First-principles data

| compound | symmetry | system | functional | remark | E_form [eV/atom] |
|---|---|---|---|---|---|
| GaInZr4 | C2/m | - | DFT-PBEsol | - | -0.34 |
| Ag2BaSSe3Sn | Cm | - | DFT-r2SCAN | - | -0.88 |
| Ga2Te5 | Cmc21 | - | N12 | doubtful: it includes the strain energy of another functional's geometry | -0.24 |
| Cu5Rh | Cmmm | - | DFT-r2SCAN | - | 0.01 |
| carbon diselenide | P63/mmc | - | r²SCAN+rVV10 | - | 1.66 |
| AlGaHf2Rh2 | P-6m2 | - | optB88-vdW | doubtful: it includes the strain energy of another functional's geometry | -0.74 |
| Au5Ca | P6/mmm | - | SCAN+rVV10 | - | -0.48 |
| CdMg4S3Te2 | Imm2 | - | WC | - | -1.06 |
| CoNi3Ti4 | P-1 | 50% unlike-species pairs, P-1 ordering | DFT-HSE06 | doubtful: it includes the strain energy of another functional's geometry | -0.31 |
| Br3HgRb | Pm-3m | - | PET-OMAD-S (machine-learned potential) | - | -1.08 |
| Zn3Cd3S5Se | P1 | - | DFT-PBEsol | - | -0.69 |
| Ag7Mg | Fmmm | - | DFT (LDA) | doubtful: it includes the strain energy of another functional's geometry | -0.06 |